{"formula": "BBe3Co4", "sg": "P4/mmm", "xc": "r2SCAN meta-GGA", "ρλ along the worst axis [×10⁻¹⁶ Ω m²]": 20.7}
{"formula": "CuScSi2", "sg": "Cmcm", "xc": "r2SCAN meta-GGA", "ρλ along the worst axis [×10⁻¹⁶ Ω m²]": 28.5}
{"formula": "As4Ca2CuRh3", "sg": "P-4m2", "xc": "r2SCAN meta-GGA", "ρλ along the worst axis [×10⁻¹⁶ Ω m²]": 27.4}
{"formula": "AuBa4In3", "sg": "P4/mmm", "xc": "r2SCAN meta-GGA", "ρλ along the worst axis [×10⁻¹⁶ Ω m²]": 47.2}